{"formula": "clean Si(100)-p(2×2) with buckled dimers", "case": "band of the Si-Cl stretch of Cl bonded to Si (2 modes per cell) at the reacting site after the step HfCl3* → HfCl2* + Cl* (earlier: HfCl4 dissociates at its bond to Cl), 1.2 nm² cell", "xc": "rev-vdW-DF2", "remark": "the product may have lower forms", "average length of the stretching bonds [Å]": 2.101}
{"formula": "elementary step RhCl(PF3)2* + * → Rh(PF3)2* + Cl* on Rh(100)", "xc": "r²SCAN+rVV10//rev-vdW-DF2", "remark": "the same calculation in rev-vdW-DF2 missed its lab check; it probably has a faster way to split", "transition-state energy referenced to the vapor-phase reactant [eV]": -4.33}
{"formula": "amorphous InGaZnO4 (cooled at 270 K/ps)", "case": "O atom (bonded to 1 In, 1 Ga and 2 Zn; 3.82 Å from the defect) at interstitial H (charge +1; as a hydroxyl; nearest metals Ga at 2.4 Å, Zn at 2.5 Å, Ga at 3.2 Å, Ga at 3.3 Å and In at 3.4 Å)", "xc": "r²SCAN", "remark": "such values missed their lab check; a learned potential made the glass", "¹⁷O quadrupolar coupling constant C_Q [MHz]": 2.44, "asymmetry parameter of the nuclear quadrupole interaction": 0.77}
{"formula": "Zn-doped 3C-SiC (F-43m) with 6.25% of the C sites substituted (3.0×10²¹ cm⁻³)", "case": "periodic array of neutral dopants, at the undoped r2SCAN lattice, no spin-orbit coupling", "xc": "HSE06 on r²SCAN geometries", "remark": "not checked against measurements", "magnetic moment per dopant atom [μ_B]": 2.07, "μ(Zn) [μ_B]": 0.41, "spin moment on the atoms adjacent to Zn [μ_B]": 0.44}
{"formula": "H_i close to the Si(001)–Si4O5N2 boundary", "case": "1.3 Å into the Si from interface 1, bonded to 1 N at charge +1, bonded to 1 Si at charge -1", "xc": "HISS", "remark": "one site in one model; one charge is only metastable; its rebonding leaves an atom further out short of a bond; its depth differs with its charge; the same calculation in HSE06 missed its lab check", "thermodynamic transition level ε(+1/0) relative to the Si valence band maximum [eV]": 1.62}
{"formula": "ZrSi2", "sg": "Cmcm", "case": "F randomly substituted for Si, 5.9 per 100 lattice sites, or 9% of the Si sites", "xc": "r²SCAN on PBEsol geometries", "remark": "many defects may have changed form on relaxing", "approximate Zr share of the projected DOS at the Fermi level [%]": 69, "approximate Si share of the projected DOS at the Fermi level [%]": 28, "approximate F share of the projected DOS at the Fermi level [%]": 3}
{"formula": "MgZn7Se8", "sg": "F-43m", "case": "substitutional Hf on the Mg site, an ordered alloy, in the growth that favours it most, with chemical potentials relative to the elements of -1.25 eV for Hf and -1.24 eV for Mg", "xc": "r²SCAN with HSE06 band edges + a polaron self-interaction correction", "remark": "not checked against measurements", "formation energy in the +1 charge state with the Fermi level at the valence band maximum [eV]": 0.32}
{"formula": "m-HfO2", "case": "substitutional W on the Hf site complexed with an O vacancy, charge -1, spin 3/2, on the O site with 3 Hf at a mean 2.08 Å, about C1 symmetry, nucleus: W with 5 O at 2.02 to 2.68 Å, part of the defect and with the most spin", "xc": "PBEsol on HSE06 geometries", "remark": "transition-metal guests' couplings missed their lab check; much of the isotropic part may be the PAW potential's error; the PAW potential made test molecules' isotropic parts too large; the orbital term is left out, and may be large; the isotropic part lacks core polarization", "isotropic component of the ¹⁸³W hyperfine interaction [MHz]": -45.0}
{"formula": "AlN", "case": "substitutional Co on the Al site, charge -1, spin 3/2, about C3v symmetry, nucleus: N with 4 Al at 1.89 to 1.90 Å, 3.09 Å from the atom with the most spin", "xc": "PBEsol on HSE06 geometries", "isotropic hyperfine parameter A_iso of ¹⁴N [MHz]": 0.96, "¹⁴N anisotropic hyperfine constant b (A∥ = a + 2b) [MHz]": 0.32, "quadrupolar coupling constant CQ for nitrogen-14 [MHz]": -0.03, "integrated spin magnetization in the atom's Voronoi volume [electrons]": 0.013}
{"formula": "rutile TiO2", "sg": "P42/mnm", "case": "Mn on Ti's site, net spin 3 μB at charge 0 and 4 μB at charge -1", "xc": "DD-r²SCAN", "remark": "depends on the cell's size; from an extrapolated curve; such barriers missed their lab check, and real ones can be far lower", "classical barrier for electron capture at charge state 0 (configuration-coordinate diagram) [eV]": 0.14}
{"formula": "wurtzite-phase ZnO (10-10), bare prior to replacing O with 2 F (4.5 per square nanometre)", "case": "recoil ejection of ZnF from the surface, kick along the outward normal to the group ZnF as a whole with ligands that it shared with its neighbours, which has 1 Zn-O, 4 Zn-F and 1 F-Zn bonds to the surface and whose Zn lies 0.88 Å below the highest atom, 1.34 nm² cell at 0 K, one trajectory after a recoil of 7.219 eV", "xc": "r²SCAN molecular dynamics", "remark": "may be off, as the trajectory didn't conserve energy well", "ejection angle from the surface normal as the ZnF2 clears the surface [°]": 36, "tangential translational energy of the ZnF2 fragment as it breaks free of the surface [eV]": 0.31, "internal (rotational + vibrational) kinetic energy of the ejected ZnF2 as it comes clear [eV]": 1.16, "Ek(slab) when the ZnF2 gets clear of the surface [eV]": 0.61, "maximum substrate atom displacement at the moment of ZnF2 escape [Å]": 1.33}
{"formula": "diamond (C)", "case": "Mg interstitial defect, charge -2, no free-carrier scattering, 1e20 defects/cm³", "xc": "r²SCAN + T-matrix and Boltzmann transport", "remark": "this method missed its lab check on dopants that give free carriers", "suppression of the phonon thermal conductivity at room temperature [%]": 81, "defect-induced thermal resistivity at room temperature [m K/kW]": 1.8}
{"formula": "Al(CH3)2* on Al/Sc-terminated Al3Sc(111) precovered with 4.3 N(CH3)2/nm²", "case": "1.16 nm² cell", "xc": "rev-vdW-DF2", "Bader charge on the adsorbate (net) [e]": 0.32, "ΔΦ_ads [eV]": 0.08, "wavenumber of the stiffest harmonic adsorbate mode [cm⁻¹]": 3044}
{"formula": "pre-reactive complex of the gas-phase protonolysis reaction Ti(CH3CH(CH3)O)4 + CH3OH -> Ti(CH3CH(CH3)O)3(CH3O) + CH3CH(CH3)OH", "case": "singlet", "xc": "PBE0-D3(BJ)//ωB97X-D3(BJ)", "remark": "not checked against measurements", "relative enthalpy at 298 K (vs. separated reactants) [kJ mol⁻¹]": -30.4}
{"formula": "cubic Y2O3", "sg": "Ia-3", "case": "substitutional Bi on the Y site, on the Y site with 6 O neighbours at a mean 2.28 Å, net spin 1 μB at charge +1 and 0 μB at charge 0", "xc": "HSE06", "remark": "one charge is never the lowest (negative U); the host also self-traps holes; such values missed their lab check", "spectral width of the emission at T = 0 K (h⁺ capture, initial q = 0) [eV]": 0.54}
{"formula": "atomic P adsorbate on the Ni2Al3(10-11) surface with Al termination", "xc": "rev-vdW-DF2", "remark": "this method missed its lab check", "ΔE_form (ref. PH3(g) and H2(g)) [eV]": -2.06}
{"formula": "oxygen vacancy near the a-La2O3/a-HfO2 interface", "case": "0.4 Å into the amorphous La2O3 from interface 2, at a site bonded to 1 Hf + 3 La", "xc": "TASK", "remark": "one site in one model; the same calculation in HSE06 missed its lab check", "thermodynamic transition level ε(+1/0) relative to the valence band maximum of amorphous La2O3 [eV]": 3.65}
{"formula": "TiN", "sg": "Fm-3m", "case": "in shear on (111) along [11-2], other stresses relaxed", "xc": "r²SCAN", "bond distance r_Ti–N (bond with the largest elongation, shear strain 0%) [Å]": 2.116, "bond distance r_Ti–N (bond with the largest elongation, shear strain 1.4%) [Å]": 2.122, "bond distance r_Ti–N (bond with the largest elongation, shear strain 3.5%) [Å]": 2.133, "bond distance r_Ti–N (bond with the largest elongation, shear strain 7%) [Å]": 2.152, "bond distance r_Ti–N (bond with the largest elongation, shear strain 10.5%) [Å]": 2.173, "bond distance r_Ti–N (bond with the largest elongation, shear strain 14%) [Å]": 2.196}
{"formula": "amorphous SiO2 slab bearing 4.1 OH per square nanometer of surface", "case": "band of the Si-O stretch of O bonded to Hf and Si (mixed with the symmetric Hf-O stretch of O bonded to Hf and Si; the higher in wavenumber of 2 such; one mode per cell) at the reacting site after the step O-H* + O-HfI3* → (O)2HfI2* + HI (earlier: HfI4 binds at O-H and loses I as HI), 1.5 nm² cell", "xc": "PBEsol", "remark": "one small patch, and a learned potential made the glass; the product may have lower forms", "average length of the stretching bonds [Å]": 1.630}
{"formula": "unsupported 4-cation-layer Hf0.5Zr0.5O2 (001) slab cleaved from the tetragonal P42/nmc phase", "case": "indexed on a 3.6 × 3.6 × 5.2 Å cell, Hf and Zr in alternate planes, in-plane lattice relaxed, with areas as cut, bare", "xc": "HSE06 on r²SCAN+rVV10 geometries", "remark": "not checked against measurements; the film left that phase as it relaxed, and what it became depends on the search", "surface excess energy per unit area relative to the parent crystal, averaged over both sides [J/m^2]": 0.662, "E_rel (reference: bulk monoclinic P21/c) [meV per cation]": 389.3}
{"formula": "OsSi", "sg": "Pm-3m", "case": "freestanding (110) thin film (t = 1.46 nm), 7 atomic layers", "xc": "RPBE on rescaled r²SCAN geometries", "remark": "this method missed its lab check on elements' work functions", "workfunction ϕ [eV]": 4.92}
{"formula": "tetragonal ZrO2:Ca,W (P42/nmc, 3.12% Ca and 3.12% W relative to all cations)", "case": "stress-free, one quasi-random Zr30CaWO64 cell", "xc": "PBEsol", "remark": "not checked against measurements", "average high-frequency dielectric constant ε∞": 5.57}
{"formula": "Ir(111), with a quarter layer of O in fcc hollows (2×2)", "case": "C atom (bonded to H, 2 C and Ir; C-C 1.45 to 1.53 Å, C-Ir 2.17 Å) of intact adsorbed (1,3-cyclohexadiene)(methylcyclopentadienyl)iridium, coverage 0.98 per nm²", "xc": "r²SCAN+rVV10", "remark": "partly dissociated, with a bond stretched by over 18%; a bond of the surface opens", "bond distance R(C–H) [Å]": 1.08, "vertical offset Δz from the highest non-H atom of the pre-adsorption surface [Å]": 2.4}
{"formula": "gaseous CoCl2(tmeda)", "case": "name: dichloro(tetramethylethylenediamine)cobalt", "xc": "binary-encounter-Bethe (BEB) theory on G0W0 levels//ωB97X-D3(BJ)", "remark": "not checked against measurements", "maximum total electron-impact ionization cross section [Å²]": 31.8, "energy of the electron-impact ionisation cross-section maximum [eV]": 79}